Calculated properties

r²SCAN run on InGaZnO4 (amorphous), Zn atom (with a share of the trapped electrons; neighbours O at 2.00, 2.11 and 2.12 Å; nearest metal Zn at 2.53 Å; 1.54 Å from the defect) at an O vacancy holding one H (charge -1; as H on metal; the missing O was bonded to 3 In and 1 Zn; nearest metals Zn at 1.5 Å, Zn at 1.7 Å, Zn at 1.8 Å, Zn at 2.4 Å and Zn at 3.2 Å) (remark: a learned potential made the glass; metals trap two of the electrons, and in HSE06 such forms are almost never as stable as charge +1; includes a lasting rearrangement of the glass) finished: change in s-orbital occupation in the atomic sphere relative to the same atom in the defect-free structure = 0.06